Simulation summary

Calculations on an O atom (bonded to 2 Ga and 1 Zn; 3.28 Å from the defect) at interstitial H (charge -1; as a hydroxyl; nearest metals Ga at 2.4 Å, Ga at 2.6 Å, Ga at 2.9 Å, Zn at 3.0 Å and Ga at 3.1 Å) in amorphous Ga-Zn mixed oxide with a molar Ga-to-Zn ratio of 2:1 with HSE06 on r²SCAN geometries (remark: such values missed their lab check; a learned potential made the glass; metals trap two of the electrons) yield a ¹⁷O quadrupole coupling constant (C_Q) of 5.97 MHz.

Calculations on an O atom (bonded to 1 In and 2 Zn; to 1 In, 1 Ga and 2 Zn without the defect; 3.53 Å from the defect) at an O vacancy holding one H (charge -1; as H on metal; the missing O was bonded to 2 In and 1 Ga; nearest metals In at 1.9 Å, Ga at 1.9 Å, In at 2.4 Å, Zn at 2.6 Å and Zn at 3.3 Å) in amorphous In-Ga-Zn oxide (In:Ga:Zn = 2:1:3) with LAK on r²SCAN geometries (remark: such values missed their lab check; a learned potential made the glass; it may ionize in a larger cell; metals trap two of the electrons, and in HSE06 such forms are almost never as stable as charge +1) yield a ¹⁷O quadrupole coupling constant (C_Q) of -4.26 MHz.